tetragonal MgPd2Ag [P4/mmm], Pd-site Au, site fraction 1/16 by DFT-PBEsol → ΔE_sub -0.16 eV